When the (100) Mg2 O3 Zn1 surface (Cmc2<sub>1</sub>, orthorhombic) (4.9 Å film) is calculated with HSEsol, the calculated direct gap E<sub>g</sub>,dir is 3.793 eV.